Crystal, Case, Theory, Remark, Result
hydroxylated m-ZrO₂(1̄11) slab with 4.5 bridge-bonded OH per nm² of surface, "surface Zr atom (bonded to 6 O, and to O of the adsorbate; 1.7 Å below the adsorbate-free surface's top heavy atom; one of 2 alike) beside the adsorbed product of the step OH* + CF3COOH → O2CCF3* + H2O, coverage 0.75 per nm²", PBEsol ΔSCF on r2SCAN+rVV10 geometries, "its lab check passed, but had no case like this; its calibration, in a metal, may not carry over; the product may have lower forms; less sure for a transition metal in a compound", "Zr 3d5/2 core-level binding energy (CLBE, from the surface's pre-adsorption vacuum level, aligned to one measured peak) 185.91 eV"
amorphous InGaZnO4 with 6.9 OH per nm², "Zr atom (in C6H17N2OZr; bonded to 2 N and O, and to 2 O of the surface) of the adsorbed product of the step O-Zr(NEtMe)3* + H2O → O-Zr(NEtMe)2(OH)* + HNEtMe (earlier: Zr(NEtMe)4 binds at O-H and loses NEtMe as HNEtMe), coverage 0.86 per nm²", HSE06 ΔSCF on r2SCAN+rVV10 geometries, "its lab check passed, but had no case like this; one small patch, and a learned potential made the glass; the surface is metastable, as it has a lower form; its calibration, in a metal, may not carry over; the product may have lower forms; less sure for a transition metal in a compound", "Zr 3d5/2 core-level binding energy (CLBE, from the surface's pre-adsorption vacuum level, aligned to one measured peak) 185.83 eV"
OH-terminated α-cristobalite SiO₂(101) bearing 4.9 single Si–OH groups per square nanometer, "Zr atom (in C12H34N4Zr; bonded to 4 N, and to O of the surface) of reacted Zr(NEtMe)4 (turned into C12H34N4Zr (with H2 from the slab, on O)), coverage 0.61 per nm²", r2SCAN ΔSCF on r2SCAN+rVV10 geometries, "its lab check passed, but had no case like this; its calibration, in a metal, may not carry over; other products may be lower; less sure for a transition metal in a compound", "Zr 3d5/2 core-level binding energy (CLBE, from the surface's pre-adsorption vacuum level, aligned to one measured peak) 186.90 eV"
clean NiAl(110) surface, "Zr atom (bonded to 4 N, and to Ni of the surface) of intact adsorbed Zr(NMe2)4, coverage 1.08 per nm²", r2SCAN ΔSCF on r2SCAN+rVV10 geometries, "its lab check passed, but had no case like this; its calibration, in a metal, may not carry over; less sure for a transition metal in a compound", Zr 3d5/2 XPS peak position on a Fermi-referenced binding-energy scale calibrated with one measured line 180.33 eV
hydroxylated alpha-phase Al₂O₃ (0001) with 15.3 × 10¹⁴ bridging OH groups per cm², "Zr atom (bonded to 4 I, and to 3 O of the surface) of intact adsorbed ZrI4, coverage 0.73 per nm²", HSE06 ΔSCF on r2SCAN+rVV10 geometries, "its lab check passed, but had no case like this; its calibration, in a metal, may not carry over; less sure for a transition metal in a compound", "Zr 3d5/2 core-level binding energy (CLBE, from the surface's pre-adsorption vacuum level, aligned to one measured peak) 186.12 eV"
clean TiN(100) surface, "Zr atom (bonded to 4 Cl, and to N of the surface) of intact adsorbed ZrCl4, coverage 0.86 per nm²", r2SCAN ΔSCF on r2SCAN+rVV10 geometries, "its lab check passed, but had no case like this; its calibration, in a metal, may not carry over; less sure for a transition metal in a compound", Zr 3d5/2 XPS peak position on a Fermi-referenced binding-energy scale calibrated with one measured line 180.47 eV
gaseous tetraisopropoxozirconium (Zr(OiPr)4), "Zr atom (bonded to 4 O), isolated molecule", HSE06 ΔSCF on r2SCAN+rVV10 geometries, "its lab check passed, but lacked some of these elements; its calibration, in a metal, may not carry over; less sure for a transition metal in a compound", "EB(Zr 3d5/2) (E_vac = 0, calibrated to one experimental line) 186.64 eV"
bare (0001) β-Si₃N₄, "Zr atom (bonded to 4 Cl, and to 3 N of the surface) of intact adsorbed ZrCl4, coverage 0.67 per nm²", r2SCAN ΔSCF on r2SCAN+rVV10 geometries, "its lab check passed, but had no case like this; the surface is metastable, as it has a lower form; its calibration, in a metal, may not carry over; less sure, as electrons probably drifted into a level that the hole pulls down; less sure for a transition metal in a compound", "Zr 3d5/2 core-level binding energy (CLBE, from the surface's pre-adsorption vacuum level, aligned to one measured peak) 187.57 eV"
Ru(0001) fully covered with fcc-site H, "Zr atom (in C11H24N3Zr, which has no bond to the surface; bonded to 3 N and 5 C) of reacted ZrCp(NMe2)3 (turned into C11H24N3Zr (with H from the slab, with no bond to the surface)), coverage 0.99 per nm²", PBEsol ΔSCF on r2SCAN+rVV10 geometries, "its lab check passed, but had no case like this; its calibration, in a metal, may not carry over; other products may be lower; a charge-transfer final state, so the main line may lie higher; less sure for a transition metal in a compound", Zr 3d5/2 XPS peak position on a Fermi-referenced binding-energy scale calibrated with one measured line 180.97 eV
gaseous tetraethoxozirconium (Zr(OEt)4), "Zr atom (bonded to 4 O), isolated molecule", HSE06 ΔSCF on r2SCAN+rVV10 geometries, "its lab check passed, but lacked some of these elements; its calibration, in a metal, may not carry over; less sure for a transition metal in a compound", "EB(Zr 3d5/2) (E_vac = 0, calibrated to one experimental line) 186.78 eV"
gaseous tetrakis(diethylamido)zirconium (Zr(NEt2)4), "Zr atom (bonded to 4 N), isolated molecule", r2SCAN ΔSCF on r2SCAN+rVV10 geometries, "its lab check passed, but lacked some of these elements; its calibration, in a metal, may not carry over; less sure for a transition metal in a compound", "EB(Zr 3d5/2) (E_vac = 0, calibrated to one experimental line) 185.09 eV"
amorphous HfO2 with 6.7 OH per nm², "Zr atom (bonded to 3 N and 5 C, and to O of the surface) of intact adsorbed ZrCp(NMe2)3, coverage 0.84 per nm²", r2SCAN ΔSCF on r2SCAN+rVV10 geometries, "its lab check passed, but had no case like this; one small patch, and a learned potential made the glass; its calibration, in a metal, may not carry over; a bond of the surface opens; less sure for a transition metal in a compound", "Zr 3d5/2 core-level binding energy (CLBE, from the surface's pre-adsorption vacuum level, aligned to one measured peak) 185.30 eV"
bare CoSi₂(111) slab whose topmost trilayer is Si–Co–Si, "Zr atom (bonded to 4 Cl, and to Co and 2 Si of the surface) of intact adsorbed ZrCl4, coverage 0.91 per nm²", PBEsol ΔSCF on r2SCAN+rVV10 geometries, "its lab check passed, but had no case like this; its calibration, in a metal, may not carry over; at best metastable, as a reacted form is lower; less sure for a transition metal in a compound", Zr 3d5/2 XPS peak position on a Fermi-referenced binding-energy scale calibrated with one measured line 180.50 eV
gaseous tetrakis(dimethylamido)zirconium (Zr(NMe2)4), "Zr atom (bonded to 4 N), isolated molecule", PBEsol ΔSCF on r2SCAN+rVV10 geometries, "its lab check passed, but lacked some of these elements; its calibration, in a metal, may not carry over; less sure for a transition metal in a compound", "EB(Zr 3d5/2) (E_vac = 0, calibrated to one experimental line) 184.93 eV"
"bare NiSi(010), in the setting Pnma, whose b is the shortest axis", "Zr atom (bonded to 4 Cl, and to 2 Si and 3 Ni of the surface) of intact adsorbed ZrCl4, coverage 0.89 per nm²", RPBE ΔSCF on r2SCAN+rVV10 geometries, "its lab check passed, but had no case like this; the thin slab distorts; the surface is metastable, as it has a lower form; its calibration, in a metal, may not carry over; a bond of the surface opens; less sure for a transition metal in a compound", Zr 3d5/2 XPS peak position on a Fermi-referenced binding-energy scale calibrated with one measured line 180.58 eV